Simulation summary

## hexagonal GaN, zinc substituting for gallium (Zn(Ga)), in its lowest form at each charge
DD-r2SCAN results
remark: not checked against measurements
transition level above valence band (0/-1): 0.61 eV
pressure coefficient of the transition level's height above the valence band (0/-1): -2 meV/GPa
pressure coefficient of the transition level's depth below the conduction band (0/-1): 40 meV/GPa
observed: GaN (P63mc): defect level above the valence band 0.4 eV (for Zn, acceptor, -/0, Ga site, photoluminescence)

## Ga on Te's site in free-standing monolayer GaTe
r2SCAN+rVV10 results
remark: such values missed their lab check
transition level above valence band (+2/+1): -0.71 eV
transition level below conduction band (+2/+1): 2.56 eV
transition level relative to the vacuum level (+2/+1): -6.25 eV
transition level above valence band (+1/0): 0.11 eV
transition level below conduction band (+1/0): 1.73 eV
transition level relative to the vacuum level (+1/0): -5.42 eV

## hexagonal BN, interstitial carbon (Cᵢ)
HSE06 hybrid DFT results
remark: a lower state may be missing; the host's gap may be too narrow; this method missed its lab check
transition level above valence band (0/-1): 2.22 eV
transition level below conduction band (0/-1): 3.29 eV
transition level above valence band (-1/-2): 3.79 eV
transition level below conduction band (-1/-2): 1.72 eV

## monoclinic HfO2 (space group P21/c), Ru on Hf's site, in its lowest form at each charge
DD-r2SCAN results
remark: not checked against measurements
transition level above valence band (+1/0): 2.21 eV
pressure coefficient of the transition level's height above the valence band (+1/0): 7 meV/GPa
pressure coefficient of the transition level's depth below the conduction band (+1/0): 1 meV/GPa

## alpha-quartz SiO₂, iridium substituting for silicon (Ir(Si)), net spin 2 μB at charge +1 and 3 μB at charge 0, in a metastable form at charge +1
r2SCAN meta-GGA results
remark: this method missed its lab check
transition level above valence band (+1/0): 1.18 eV
transition level below conduction band (+1/0): 5.43 eV

## C (space group Fd-3m), Ru on C's site, net spin 0 μB at charge 0 and 1 μB at charge -1
HISS results
remark: this method missed its lab check
transition level above valence band (0/-1): 5.35 eV
transition level below conduction band (0/-1): 0.67 eV

## A-type La₂O₃, yttrium substituting for lanthanum (Y(La)), net spin 1 μB at charge +1 and 0 μB at charge 0
HISS results
remark: the host itself traps this carrier about as well; this method missed its lab check
transition level above valence band (+1/0): 0.94 eV
transition level below conduction band (+1/0): 4.95 eV

## P adatom defect in free-standing monolayer MoTe₂ (2H phase)
dielectric-dependent range-separated hybrid r2SCAN results
remark: such values missed their lab check
transition level above valence band (0/-1): 1.46 eV
transition level below conduction band (0/-1): 0.44 eV
transition level relative to the vacuum level (0/-1): -3.94 eV

## zinc-blende GeSi (space group F-43m), interstitial Al
DD-RSH-CAM + a hydrogenic model with r2SCAN's band mass results
remark: a lower state may be missing; this method missed its lab check
transition level above valence band (+1/0): 0.99 eV
transition level below conduction band (+1/0): 0.02 eV

## Ge on S's site in free-standing monolayer 1T-HfS2
rev-vdW-DF2 results
remark: such values missed their lab check
transition level above valence band (0/-1): 1.19 eV
transition level below conduction band (0/-1): 0.03 eV
transition level relative to the vacuum level (0/-1): -5.33 eV
transition level above valence band (-1/-2): 1.49 eV
transition level below conduction band (-1/-2): -0.27 eV
transition level relative to the vacuum level (-1/-2): -5.03 eV

## an extra Ga atom in amorphous Si2N2O, mean over cells' lowest sites
HSE06 on r2SCAN geometries results
remark: not checked against measurements; a learned potential made the glass; the guest binds to a flaw of the glass in some cells; an electronic state is unsure
transition level above valence band (+1/0): 2.93 eV

## monoclinic ZrO₂ (space group P2₁/c), silicon substituting for zirconium (Si(Zr)), net spin 0 μB at charge 0 and 1 μB at charge -1, in a metastable form at charge 0
r2SCAN meta-GGA results
remark: this method missed its lab check
transition level above valence band (0/-1): 3.75 eV
transition level below conduction band (0/-1): 0.40 eV